Calculated properties

Cu₆LaSi₂ [P4/mmm, no. 123] was studied in hybrid DFT (HSE06), where its density of states N(E) averaged over approximately E_F ± 0.4 eV equals 0.307 states/eV per atom, its Voigt–Reuss–Hill shear modulus equals 56.90 GPa, its Young's modulus (Voigt–Reuss–Hill average) equals 145.9 GPa, its C11 equals 200.6 GPa, its C12 equals 46.59 GPa and its C13 equals 82.80 GPa.